First-principles data

Q: What does r2SCAN ΔSCF on r2SCAN+rVV10 geometries give for a surface F atom (bonded to Al; 0.1 Å below the adsorbate-free surface's top heavy atom; F-Al 1.66 Å; one of 3 alike) beside intact adsorbed SiMe3Cl on F/AlN(0001) at θ = 0.75 F per surface Al (adsorbate coverage of 1.00 per nm²) (remark: its lab check passed, but had no case like this; the slab has an unscreened polarization field; the slab's own field lowers the top's lines by roughly 0.55 eV against the substrate's; at best metastable, as a reacted form is lower; a bond of the surface opens)?
A: The core-level F 1s binding energy (from the vacuum level of the adsorbate-free surface, calibrated to one measured line) is 690.19 eV.

Task: estimate the r2SCAN ΔSCF on r2SCAN+rVV10 geometries result for an F atom (bonded to N; one of 3 alike) of intact adsorbed NF3 on fluorinated monoclinic HfO2(001) with 7.6 × 10¹⁴ bridging F atoms/cm² (adsorbate coverage of 0.95 per nm²) (remark: its lab check passed, but had no case like this; one of several forms of this termination; the surface is metastable, as it has a lower form; at best metastable, as a reacted form is lower; less sure, as electrons probably drifted into a level that the hole pulls down).
Answer: core-level F 1s binding energy (from the vacuum level of the adsorbate-free surface, calibrated to one measured line) 694.27 eV